Computed values

[optB88-vdW//r2SCAN+rVV10] methylated amorphous SiO2 (a model of SiOCH), with 2.8 Si-CH3 and 1.4 OH per nm², reaction O-H* + Ru(EtCp)(dmpd) → O-Ru(EtCp)* + Hdmpd (Ru(EtCp)(dmpd) = (2,4-dimethylpentadienyl)(ethylcyclopentadienyl)ruthenium) at a full inhibitor layer of (dimethylamino)trimethylsilane (bound by SiMe3(NMe2) + H* → SiC3H9* + C2H7N; 0.7 per nm²), 1.45 nm² cell (remark: not checked against measurements; one patch of a glass that a learned potential made; the slab may have a lower form): energy of the adsorbed products relative to the separated reactants = -0.31 eV, reaction energy from the separated reactants to the separated products = 1.46 eV
[CCSD(T)//ωB97X-D3(BJ)] the gas-phase dissociative electron attachment e⁻ + CrO2Br → CrOBr + O⁻ (remark: not checked against measurements; some of this molecule's thresholds have a large triples correction; spin-contaminated): thermochemical onset at 0 K = 3.39 eV
[r2SCAN+rVV10] GaN(0001), with OH on three in four of the top Ga atoms and H2O on the rest, etch step *Ga + *OH + HF(g) + H2O(g) → *Ga-F + H2O(g) + H2O(g) (HF turning OH into H2O, with H2O as the proton's relay), 1.05 nm² cell (remark: not checked against measurements; a barrierless path may exist; a lower path may exist; other bonds change too; the polar slab has an unscreened field; the surface is metastable, as it has a lower form): intrinsic barrier from the adsorbed state = 0.49 eV, overall activation energy with desorption included, taken as the largest climb from any state to a later one = 1.18 eV
[PBEsol ΔSCF on r2SCAN+rVV10 geometries] bare Pt(111), O atom (in CO; bonded to C) of the adsorbed product of the step Mo(CO)6 → Mo(CO)5* + CO*, coverage 0.94 per nm² (remark: its lab check passed, but had no case like this; the program warned about the relaxation's electronic state; the product may have lower forms): O 1s binding energy (referenced to the Fermi level, calibrated to one measured line) = 530.44 eV
[r2SCAN+rVV10] one W atom on free-standing pristine monolayer 1H-MoS2, at 2% biaxial tension, at the transition state for passing through: energy cost of deforming the sheet = 6.87 eV
[PBE0-D3(BJ)] gas-phase reaction AsCl2(hmds) → AsCl2 + hmds, hmds: bis(trimethylsilyl)amido: As-N bond length to the leaving ligand in the reactant = 1.807 Å, Σ(Wiberg-Mayer bond orders) to the leaving ligand = 1.01, relaxed force constant of the breaking bond = 342 N/m, q_Bader(LG), reactant (LG = leaving group) = -0.41 e, vertical electronic dissociation energy (unrelaxed fragments) = 333 kJ/mol
[HSE06 on r2SCAN geometries] GaN (P63mc) with Ge on 6.25% of the N sites (2.7×10²¹ cm⁻³), periodic array of neutral dopants, at the undoped r2SCAN lattice, no spin-orbit coupling (remark: not checked against measurements; the valence band edge is ill-defined): computed mean energy of the second-lowest majority-spin Ge p level in the gap (above the valence band edge) = 0.810 eV, computed bottom of the second-lowest majority-spin Ge p level in the gap (above the valence band edge) = 0.670 eV, computed top of the second-lowest majority-spin Ge p level in the gap (above the valence band edge) = 0.930 eV, filling of the second-lowest majority-spin Ge p level in the gap = 100 %, share on Ge of the second-lowest majority-spin Ge p level in the gap = 32 %
[r2SCAN+rVV10//rev-vdW-DF2] titanium–ligand bond scission Ti(CH3C(CH3)O)* → Ti* + CH3C(CH3)O* on N/Ti-terminated TiN(100) (remark: this method puts whole depositions too far uphill): energy change of the surface reaction, each species adsorbed on its own = 1.61 eV
[PW6B95-D3(BJ)//ωB97X-D3(BJ)] product complex for the gas-phase ligand-exchange reaction Co(CH2CHCH2)(CO)3 + SiH2Cl2 → CoCl(CO)3 + SiH2ClCH2CHCH2, S = 0 (remark: not checked against measurements): ΔH_298 with respect to the isolated reactants = 18.8 kJ/mol
[HSE06 (partly with r2SCAN force constants) + T-matrix and Boltzmann transport] β-trisilicon tetranitride (space group P63/m), Al_i, defects of charge +3, no scattering by free electrons or holes, mean over crystal directions (remark: the same calculation in r2SCAN missed its lab check on dopants that give free carriers; the defect's scattering is probably a little low; this method makes the pure crystal's conductivity far too high): κL at 300 K with 1 × 10¹⁷ defects/cm³ = 204 W/m-K, lattice component of the thermal conductivity at 300 K with 1 × 10¹⁸ defects per cm³ = 201 W/m-K, κph (T = 300 K, n_def = 1 × 10¹⁹ cm⁻³) = 182 W/m-K, lattice heat conductivity for 1 × 10²⁰ defects per cubic centimetre at 300 K = 114 W/m-K, κ_lat(300 K) at a defect concentration of 1×10²¹ cm⁻³ = 46.6 W/m-K
[r2SCAN+rVV10] isolated Co atom on a suspended pristine GaSe monolayer, adatom binding site, substrate supercell of 64 atoms: HOMO level, with the atom-side vacuum level as zero = -5.17 eV, ε_LUMO relative to E_vac on the atom's side = -3.87 eV
[optB88-vdW//rev-vdW-DF2] HN(CH3)2(a) → N(CH3)2(a) + H(a) on Al3Sc(111)-Al/Sc (remark: not checked against measurements): energy change of the surface reaction, each species adsorbed on its own = -0.11 eV
[transition-state theory on ωB97M-V//r2SCAN+rVV10 (no better than guessing on published processes)] Si0.5Ge0.5(100)-(2×1), with one H on each dimer atom versus amorphous HfO2 with 6.7 OH per nm², initial uptake of tetrakis(dimethylamido)hafnium after the inhibitor butanethiol (100 Pa; a full layer wherever it stays), gas-phase precursor at a pressure of 10 Pa (remark: r2SCAN+rVV10 missed its lab check on sticking probabilities; first steps on ideal surfaces, not a film's selectivity; one patch of a glass that a learned potential made; the limits are for a further step that takes 1 s or no time; this approach missed its lab check on selectivity; uptake on H-terminated SiGe may be too low; uptake on HfO2 may be too low): lower limit of log10 of the uptake-rate selectivity for H-terminated SiGe over HfO2 at 250 °C = -4.8, lower limit of log10 of the uptake-rate selectivity for H-terminated SiGe over HfO2 at 350 °C = -5.0, upper limit of log10 S at 250 °C (S = uptake rate on H-terminated SiGe divided by that on HfO2) = -1.9, upper limit of log10 S at 350 °C (S = uptake rate on H-terminated SiGe divided by that on HfO2) = -0.8
[transition-state theory on r2SCAN+rVV10] a-TiO2 with an OH site density of 4.1 sites/nm², reaction O-H* + HfCl4 → O-HfCl3* + HCl at a full inhibitor layer of butylphosphonic acid (bound by BuPO3H2 + OH* → PC4H10O3* + H2O; 3.4 per nm²), less one molecule per cell,, 1.46 nm² supercell, gas pressure 10 Pa (remark: not checked against measurements; from a constrained structure, not a true saddle; one patch of a glass that a learned potential made; the products lie above the transition state; the reference layer relaxed to a lower form; with estimated vibrations): log10 of the attempt frequency for reaction from the adsorbed state in s⁻¹ at 250 °C = 12.5, log10 of the forward rate constant from the adsorbed state (s⁻¹) at 250 °C = -5.5
[r2SCAN-D4/SMD//B3LYP-D4 with no outer waters] aqueous conversion of [Ta(H3SiO4)(OH)4(H2O)] (distorted octahedral, singlet, ligand bound by 1 O, protonated at O ×3) to [Ta(H3SiO4)(OH)4] (trigonal bipyramidal, singlet, ligand bound by 1 O, protonated at O ×3), balanced by liquid water; ligand, in any protonation state: silicate (remark: not checked against measurements): change in standard Gibbs free energy at 25 °C = 21.4 kJ/mol
[ωB97M-V//ωB97X-D3(BJ)] gas-phase dissociative electron attachment e⁻ + Nb(NtBu) → Nb + NtBu⁻ (remark: not checked against measurements; unsure, as CCSD(T) disagrees): thermochemical onset at 0 K = 4.76 eV
[r2SCAN] argutite (germanium(IV) oxide), interstitial Cu diffusion, path: the lowest for long-range travel along one line, charge +2 (remark: the supercell may bias an open shell's anisotropy; not checked against measurements): strain derivative of the migration barrier for biaxial strain in the (001) plane (tensile positive) = -26 meV/%, strain derivative of the migration barrier for uniaxial stress along [100] (tensile strain positive) = -7 meV/%
[optB88-vdW//rev-vdW-DF2] reaction Mo(C6H6)2* → Mo(cyclo[CCHCHCHCHCH])(C6H6)* + H* on Si-terminated tetragonal MoSi2(112) (remark: the same calculation in rev-vdW-DF2 missed its lab check; the barrier may be too low, as DFT didn't follow the whole path; no saddle, as the path falls straight to the products): ΔE_max of the proposed path vs. adsorbed reactant = 0.52 eV, maximum energy along the proposed reaction path, relative to the gas-phase reactant = -0.65 eV
[HSE06] zinc monoxide, C_Zn, charge state +2, C relaxed off-center: carbon–oxygen separation (3 closest O atoms neighbouring C or its initial position) = 1.30 Å, carbon–oxygen separation for the 4th closest O in the combined coordination environment of C and its unrelaxed site = 2.74 Å
[PBEsol] As on the Si site at the (110) twin boundary in MnP-type NiSi, 1 solute atom per 0.68 nm² (remark: not checked against measurements; the fracture surfaces are metastable): Rice-Wang ΔW_sep per solute, no solute migration to a better surface site after cleavage (< 0 embrittling) = -0.62 eV
[optB88-vdW//r2SCAN+rVV10] bare Ru(0001), bis(ethylcyclopentadienyl)ruthenium adsorbed on a full inhibitor layer of acetylacetone (enol) (bound by Hacac → C5H7O2* + ½ H2; 2.5 per nm²), 1.57 nm² cell (remark: not checked against measurements): ΔE_ads for the molecularly adsorbed state (negative = stable) = -1.17 eV
[LAK on r2SCAN geometries] amorphous InZnO_x (In/Zn = 1/1), Zn atom (bonded to 4 O; 3.50 Å from the defect) at an O vacancy holding two H (charge 0; as two H on metals; the missing O was bonded to 2 In and 1 Zn; nearest metals Zn at 1.9 Å, In at 2.0 Å, In at 2.1 Å, In at 3.1 Å and In at 3.4 Å) (remark: such values missed their lab check; a learned potential made the glass; includes a lasting rearrangement of the glass): ⁶⁷Zn quadrupole coupling constant (C_Q) = -26.9 MHz
[ωB97M-V/SMD//B3LYP-D4] third transition state in the aqueous cleavage of the Si-Si bond of Si(SiH3)(OH)2-SiH3 (a cluster model of silicon) by HF2⁻, 3 further explicit waters, etchant at 1 mol/L, associative path; at this point: H transfer: central Si atomic charge (IAO) = 1.55 e, IAO partial charge of the leaving silicon atom = -0.06 e
[r2SCAN-D4//ωB97X-D3(BJ)] the gas-phase dissociative ionization e⁻ + Se(OH)(OMe) → Se(OMe) + OH⁺ + 2 e⁻ (remark: not checked against measurements): thermochemical onset at 0 K = 15.77 eV
[ωB97X-D3(BJ)] gaseous Si(nPr)(OMe)⁻, doublet, anion of: methoxo(propyl)silicon: zero-point vibrational energy (ZPVE) = 3.667 eV
[scalar-relativistic r2SCAN] isolated Mg⁰–Tl⁰ atom pair, lowest electronic state found, positive when Tl carries the partial positive charge: μ(R = 0.6 Å) = 1.77 D, μ(R = 0.7 Å) = 2.45 D, μ(R = 0.8 Å) = 1.47 D, μ(R = 0.9 Å) = 0.74 D, μ(R = 1 Å) = -1.40 D, μ(R = 1.1 Å) = -0.96 D
[RPBE ΔSCF on r2SCAN+rVV10 geometries] clean CoSi2(111) with the surface stacking sequence Si/Co/Si, O atom (in OH; bonded to H, and to Si and Co of the surface; donating an H bond to O) of reacted H2O2 (split into OH (on Si) and OH (on Co and Si)), adsorption density 0.91 nm⁻² (remark: not checked against measurements; other products may be lower): ΔEB(O 1s) relative to H2O2(g) (O bound to H and O) after adding Φ of the adsorbate-free surface = -4.09 eV
[r2SCAN] amorphous GaZnO_x (Ga/Zn = 1/2), Ga atom (neighbours O at 1.81, 1.86 and 1.87 Å; nearest metal Ga at 2.88 Å; 1.9 Å from the defect) at an O vacancy (charge +1; the missing O was bonded to 3 Ga; nearest metals Ga at 1.6 Å, Ga at 1.9 Å, Ga at 2.4 Å, Zn at 3.5 Å and Zn at 3.7 Å) (remark: not checked against measurements; a learned potential made the glass; this method's Ga and In couplings were 30 to 70% too small in two measured radicals; the isotropic part lacks core polarization; this form is never the stable one in HSE06): isotropic average Tr(A)/3 of the ⁶⁹Ga hyperfine tensor = 830 MHz, smallest-magnitude principal component of the ⁶⁹Ga HFC tensor = 775 MHz, ⁶⁹Ga hyperfine coupling Ayy (intermediate-magnitude principal value) = 780 MHz, ⁶⁹Ga hyperfine principal value (largest in magnitude) = 937 MHz
[r2SCAN] Mo2N (space group I41/amd), free-standing 0.8 nm diameter [100] nanowire, 18 atoms per repeat, as Mo12N6, 300 K, current along the wire (remark: not checked against measurements; partly reconstructed from the ideal cut): ballistic conductance Gb = 4.31 G₀, ballistic Landauer conductance per cross-sectional area G/A = 0.660 ×10¹⁵ S/m², ballistic G/A as a fraction of the bulk value = 0.716, CRTA conductivity divided by the bulk value at identical τ = 0.793
[r2SCAN with HSE06 band edges] zinc-blende boron monophosphide (space group F-43m), Ru_i, optimal growth conditions for doping, Ru at -0.66 eV on a chemical-potential scale where the pure element is 0 (remark: a lower state may be missing; an unsure finite-size correction; not checked against measurements): E_form at the VBM (q = +2) = 5.31 eV
[CCSD(T)//ωB97X-D3(BJ)] the gas-phase dissociative ionization e⁻ + CF3CH2CHF2 → CHF2CH2CF2 + F⁺ + 2 e⁻, parent molecule: 1,1,1,3,3-pentafluoropropane: thermochemical onset at 0 K = 22.72 eV
[RPBE] diamond-cubic Ge (space group Fd-3m), N on Ge's site, at the measured lattice, charge +1, Td symmetry: average N–Ge bond length (4 bonds of the defect N, 64-site supercell, single k-point) = 2.137 Å